[r2SCAN+rVV10] antipolar orthorhombic (Pbca) ZrO2 with Pb on 3.12% of the cation sites and compensating vacancies on 1.56% of the O sites, stress-free, one quasi-random Zr31PbO63 cell (remark: not checked against measurements): total energy difference with respect to the polar Pca2_1 polymorph = -10.6 meV per formula unit